Calculated properties

## gaseous ClF, name: chlorine monofluoride
ωB97M-V//ωB97X-D3(BJ) results
remark: not checked against measurements
vertical ionization energy: 12.66 eV
adiabatic ionisation potential (AIP): 12.51 eV
electron affinity (vertical): 0.38 eV
AEA: 2.36 eV

## gaseous OsO3F, name: fluorotrioxoosmium
ωB97M-V//ωB97X-D3(BJ) results
remark: not checked against measurements; unsure, as CCSD(T) disagrees
vertical ionization energy: 10.40 eV
adiabatic ionisation potential (AIP): 9.74 eV
electron affinity (vertical): 2.53 eV

## gaseous CrBr, name: chromium monobromide
PBE0-D3(BJ)//ωB97X-D3(BJ) results
remark: not checked against measurements
vertical ionization energy: 8.34 eV
adiabatic ionisation potential (AIP): 8.28 eV
electron affinity (vertical): 1.14 eV

## gaseous In(OEt), name: ethoxoindium
B2GP-PLYP-D3(BJ)//ωB97X-D3(BJ) results
remark: not checked against measurements
vertical ionization energy: 8.67 eV
adiabatic ionisation potential (AIP): 8.28 eV
AEA: 0.13 eV
vertical detachment energy of the anion: 0.19 eV